Computed values

We ran HSE06-D3(BJ)//r2SCAN+rVV10 on the reaction O-H* + Hf(NEtMe)4 → O-Hf(NEtMe)3* + HNEtMe (Hf(NEtMe)4 = tetrakis(ethylmethylamido)hafnium) at a full inhibitor layer of acetic acid (bound by AcOH + OH* → C2H3O2* + H2O; 3.4 per nm²) on amorphous SiO2 with 4.1 OH per nm² (1.45 nm² cell) (remark: not checked against measurements; from a constrained structure, not a true saddle; one patch of a glass that a learned potential made; the slab has a lower form) and found that its ETS relative to the separated reactants is -0.29 eV and its activation barrier from the adsorbed state is 0.68 eV.